loss of one H atom from adsorbed AlH2Cl to the Ir(111) surface, leaving AlHCl* and H* by harmonic transition-state theory on r²SCAN+rVV10//rev-vdW-DF2 (remark: the same calculation in rev-vdW-DF2 missed its lab check on barriers; a bond is so stretched that an adsorbate may be little more than its pieces) => log10 k_f(200 °C) in s⁻¹ 11.8, log10 k_f(300 °C) in s⁻¹ 12.1, log10 k_f(400 °C) in s⁻¹ 12.3, lg(k_rev/s⁻¹) at 300 °C, site-normalised, unit coverages 12.6